Computed values

Within PET-OMat-S (machine-learned potential), CoZn [P6/mmm, hexagonal] is found to have an E_form of 0.1 eV per atom.
ScInO3 [R32, rhombohedral] was studied in MS2 (remark: doubtful: it includes the strain energy of another functional's geometry), where its E_form equals -2.7 eV per atom.
Within DFT (r2SCAN), Na2Ta4O11 [R-3c] is found to have an E_form of -3.0 eV per atom.
tetragonal YBa2Cu3O6 [P4/mmm, tetragonal] was studied in PW91 (remark: doubtful: it includes the strain energy of another functional's geometry), where its E_form equals -2.0 eV per atom.